Computed values

At the GW (G0W0 from PBE) level, Ca2AsI (P3m1) shows a computed lowest direct band-gap energy E_dir of 2.970 eV. At the PBEsol level, ScPt2Ga7 (I4/mmm) (-2.4% biaxial strain in the (110) plane) shows a volume of 16.8 A^3/atom. According to AM05, Ag2SbOF5 (Imm2) (remark: without LO-TO splitting) has a maximum zone-center phonon frequency (no LO-TO splitting) of 685 cm^-1. At the PBEsol level, KReF6 (Fm-3m) shows a spin polarization near the Fermi level of 100 %, a Hill-averaged shear modulus GH of 5.34 GPa, a VRH Young's modulus of 14.46 GPa, a single-crystal elastic constant C11 of 42.72 GPa, a single-crystal elastic constant C12 of 3.35 GPa and a single-crystal elastic constant C44 of 1.28 GPa.